Calculated properties

Crystal, Symmetry, System, Method, Volume [Å³/atom]
ZnAg2SiS4, Pmn21, -2% isotropic strain within the (001) plane, r2SCAN, 20.3
Ge3C5, P1, -, optB88-vdW, 12.1